Calculated properties

MgPt<sub>2</sub>Ga (space group Fmmm); DFT (LDA); average DOS within approximately ±0.4 eV of the Fermi level 0.252 states/eV per atom
ScTiAl<sub>6</sub> (space group P4/mmm), neutral aluminum-on-titanium antisite defect (Al<sub>Ti</sub>), calculated in a cell of 64 atoms; DFT-PBEsol; average DOS within approximately ±0.4 eV of the Fermi level 0.418 states/eV per atom
CaMg<sub>6</sub>Y (space group P-6m2), neutral magnesium vacancy (V<sub>Mg</sub>) (site 2 of 2), calculated in a cell of 48 atoms; AM05; average DOS within approximately ±0.4 eV of the Fermi level 0.718 states/eV per atom
Mg<sub>2</sub>Pd<sub>8</sub>Zn (space group Cmmm), lithium-for-magnesium substitution (Li<sub>Mg</sub>), site fraction 1/6; DFT (r2SCAN); average DOS within approximately ±0.4 eV of the Fermi level 0.701 states/eV per atom
RhPd<sub>2</sub>In<sub>4</sub> (space group I4/mmm), neutral palladium-on-rhodium antisite defect (Pd<sub>Rh</sub>), calculated in a cell of 28 atoms; hybrid DFT (HSE06); average DOS within approximately ±0.4 eV of the Fermi level 0.352 states/eV per atom
Sn2SiGe2 (space group P1), neutral Sn interstitial, 30-atom cell; DFT (r2SCAN); average DOS within approximately ±0.4 eV of the Fermi level 0.154 states/eV per atom
W<sub>2</sub>TiSi<sub>2</sub>C<sub>5</sub> (space group R3m), neutral titanium-on-tungsten antisite defect (Ti<sub>W</sub>) (site 2 of 2), calculated in a cell of 40 atoms; DFT-PBEsol; average DOS within approximately ±0.4 eV of the Fermi level 0.388 states/eV per atom
SrPtPd2As (space group C2/m), Ca substituting for Sr, 1 in 6; DFT (r2SCAN); average DOS within approximately ±0.4 eV of the Fermi level 0.435 states/eV per atom